Computed values

Compound  Space group  Case  expt.  Functional  Remark  Result
wurtzite Al0.75Sc0.25N with 8.33% of the anions replaced by P  -  cell and ions relaxed to zero stress, single Al36Sc12P4N44 SQS cell  -  DFT-r2SCAN  not checked against measurements  lattice parameter a 3.294 Å; c 5.050 Å
polar orthorhombic (Pca21) ZrO2  -  (111)-oriented film, -3% biaxial strain  -  DFT (LDA)  not checked against measurements  lattice parameter a 5.145 Å; b-axis lattice parameter 4.966 Å; c 4.983 Å
zinc blende ZnO with Li on 8.33% of the cation sites and In on 8.33% of the cation sites  -  stress-free, one quasi-random Zn40Li4In4O48 cell  -  r2SCAN+rVV10  not checked against measurements  lattice parameter a 4.562 Å
L12 scandium trialuminide  -  -  a = 4.106 Å (L12)  RPBE  -  lattice parameter a 4.1379 Å
HfCd  P4/nmm  -  -  RPBE  -  lattice parameter a 3.116 Å; lattice constant c 9.316 Å
wurtzite GaN doped with Mg on 6.25% of cation sites and charge-compensated by vacancies on 2.08% of the N sites  -  cell and ions relaxed to zero stress, single Ga45Mg3N47 SQS cell  -  DFT-r2SCAN  not checked against measurements  lattice parameter a 3.203 Å; c 5.198 Å
tin-alloyed rutile TiO2 containing 1 Sn in place of Ti per 8 formula units  -  (110)-oriented film, pseudomorphic on RuO2, C2/m symmetry, axes of the ideal rutile cell with a ≤ b  -  r2SCAN+rVV10  not checked against measurements  lattice parameter a 4.516 Å; unit cell parameter b 4.516 Å; lattice constant c 3.106 Å; cell volume divided by the number of formula units 31.67 Å³; maximum deviation of the cell angles from 90° 1.1 °
lanthanum ruthenium antimonide LaRu4Sb12  Im-3  -  a = 9.278 Å (filled skutterudite)  DFT-r2SCAN  -  lattice parameter a 9.337 Å
Sr-doped polar orthorhombic ZrO2 (Pca2₁) with Sr on 3.12% of cation sites and charge-compensating vacancies on 1.56% of O sites  -  (111) film, equibiaxial strain +2%, one SQS realization, cell contents Zr31SrO63  -  r2SCAN+rVV10  not checked against measurements  lattice parameter a 5.326 Å; b-axis lattice parameter 5.107 Å; c 5.138 Å
calcium and hafnium co-doped zinc blende GaN, 4.17 at.% Ca and 4.17 at.% Hf on the cation sublattice  -  cell and ions relaxed to zero stress, single Ga44Ca2Hf2N48 SQS cell  -  DFT-r2SCAN  not checked against measurements  lattice parameter a 4.548 Å
wurtzite AlN containing 16.7 at.% dysprosium relative to total cations  -  cell and ions relaxed to zero stress, single Al40Dy8N48 SQS cell  -  r2SCAN+rVV10  not checked against measurements  lattice parameter a 3.223 Å; c 5.085 Å
layered hexagonal (held flat) GaN with Ge on 12.5% of the cation sites and compensating vacancies on 4.17% of the cation sites  -  stress-free, one quasi-random Ga40Ge6N48 cell  -  r2SCAN+rVV10  not checked against measurements  lattice parameter a 3.286 Å; c 4.707 Å
wurtzite Al0.75Sc0.25N with oxygen substituted on 6.25% of anion sites and a compensating cation-vacancy concentration of 2.08% of cation sites  -  (0001) film, equibiaxial strain +1%, one SQS realization, cell contents Al35Sc12N45O3  -  DFT (LDA)  not checked against measurements  lattice parameter a 3.235 Å; c 4.890 Å
hafnium-alloyed rutile TiO2 containing 1 Hf in place of Ti per 8 formula units  -  (001) epilayer with -2% strain along both in-plane directions, space group C2/m, axes as in undistorted rutile, ordered a ≤ b  -  r2SCAN+rVV10  not checked against measurements  lattice parameter a 4.528 Å; unit cell parameter b 4.528 Å; lattice constant c 3.026 Å; cell volume divided by the number of formula units 31.03 Å³; maximum deviation of the cell angles from 90° 0.5 °
yttrium silver silicide YAgSi  P-62m  -  -  DFT-r2SCAN  -  lattice parameter a 7.043 Å; lattice constant c 4.188 Å
wurtzite GaN alloyed with Zn and Zr at 12.5% and 12.5% of the cation sites, respectively  -  cell and ions relaxed to zero stress, single Ga36Zn6Zr6N48 SQS cell  -  DFT (LDA)  not checked against measurements  lattice parameter a 3.221 Å; c 5.154 Å